Simulation summary

Formula; Space group; Case; Method; Remark; Result
GaN (gallium(III) nitride); -; As_N-P_N, charge 0, C1 symmetry, local vibrational mode: the highest of 3, mainly a stretch of Ga-P, in a phonon gap; HSE06 at r2SCAN's lattice; its lab check passed, but had no case like this; ν_harm 494 cm-1
amorphous SiO2 with 4.1 OH per nm²; -; band of the C-H stretch of CH3 bonded to C (one mode per cell) at the reacting site before the step (O)2Hf(NEtMe)2* + H2O → (O)2Hf(NEtMe)(OH)* + HNEtMe (earlier: Hf(NEtMe)4 binds at O-H and loses NEtMe as HNEtMe, then the grafted group loses NEtMe as HNEtMe to another O-H), 1.5 nm² cell; r2SCAN+rVV10; "such values missed their lab check in r2SCAN+rVV10; one small patch, and a learned potential made the glass"; "ν̃_harm 3076 cm-1; anharmonic vibrational frequency in the Morse approximation 2950 cm-1; ω_harm (D in place of H) 2270 cm-1"
pristine Ru(0001) slab; -; band of the symmetric C-H stretch of CH2 bonded to C and three Ru (one mode per cell) at the reacting site before the step Et* → CH2=CH2* + H* (earlier: Et is adsorbed alone), 1.0 nm² cell; GGA-PBEsol; such values missed their lab check in r2SCAN+rVV10; ν̃_harm 2186 cm-1
β-Si3N4(0001) surface terminated with 6.0 NH2 and 6.0 NH per nm²; -; "band of the rock of NH2 bonded to Hf and Si (mixed with the Si-N stretch of NH2 bonded to Hf and Si; one mode per cell) at the reacting site before the step N-HfCl2(NH2)* + NH3 → N-HfCl(NH2)2* + HCl (earlier: HfCl4 binds at N-H and loses Cl as HCl, then NH3 replaces the grafted group's Cl with NH2, releasing HCl), 1.5 nm² cell"; rev-vdW-DF2; such values missed their lab check in r2SCAN+rVV10; ν̃_harm 819 cm-1
pristine Mo(110) slab; -; band of the umbrella of CH3 bonded to Al (one mode per cell) at the reacting site after the step AlMe2(OiPr) → AlMe(OiPr)* + Me*, 1.1 nm² cell; rev-vdW-DF2; "such values missed their lab check in r2SCAN+rVV10; the product may have lower forms"; ν̃_harm 1159 cm-1
amorphous Al2O3 slab bearing 7.2 OH per square nanometer of surface; -; "band of the bend of OH bonded to two Al (the 4th highest in wavenumber of 4 such; one mode per cell) at the reacting site after the step O-H* + HfCl4 → O-HfCl3* + HCl, 1.1 nm² cell"; GGA-PBEsol; "such values missed their lab check in r2SCAN+rVV10; one small patch, and a learned potential made the glass; other bonds also changed, which the equation doesn't show; the product may have lower forms"; ν̃_harm 767 cm-1
amorphous HfO2 with 6.7 OH per nm²; -; "band of the bend of OH bonded to two Hf (the highest in wavenumber of 6 such; one mode per cell), 1.2 nm² cell"; rev-vdW-DF2; "such values missed their lab check in r2SCAN+rVV10; one small patch, and a learned potential made the glass"; ν̃_harm 1281 cm-1
amorphous InGaZnO4 slab bearing 6.9 OH per square nanometer of surface; -; "band of the bend of OH bonded to two Zn (the lower in wavenumber of 2 such; one mode per cell) at the reacting site after the step O-H* + HfCl4 → O-HfCl3* + HCl, 1.2 nm² cell"; GGA-PBEsol; "such values missed their lab check in r2SCAN+rVV10; one small patch, and a learned potential made the glass; the product may have lower forms"; ν̃_harm 609 cm-1
zinc-blende InP; F-43m; C on P's site next to O on P's site, charge 0, Cs symmetry, local vibrational mode: the 2nd highest of 6; HSE06 at r2SCAN's lattice; the structure may be metastable in r2SCAN; harmonic mode frequency ω (64-site supercell, Brillouin zone sampled at one point) 535 cm-1
HfSiO4; I41/amd; Al on Si's site next to Ti on Hf's site, charge -1, Cs symmetry, local vibrational mode: the 2nd highest of 2, in a phonon gap; RPBE at r2SCAN's lattice; its lab check passed, but had no case like this; ν_harm 782 cm-1
diamond-cubic Ge; Fd-3m; Bi on Ge's site next to S on Ge's site, at the measured lattice, charge -1, Cs symmetry, local vibrational mode: the highest of 2, an asymmetric Ge-S-Ge stretch; RPBE; -; harmonic mode frequency ω (64-site supercell, Brillouin zone sampled at one point) 365 cm-1
pristine Si(001)(2×1); -; band of the scissor of SiH2 bonded to Cl and Ge (one mode per cell) at the reacting site after the step SiH3Cl(g) → SiH2Cl* + H* (at the two atoms of one dimer (bare Si and bare Ge)), 2.4 nm² cell; GGA-PBEsol; the product may have lower forms; ν̃_harm 878 cm-1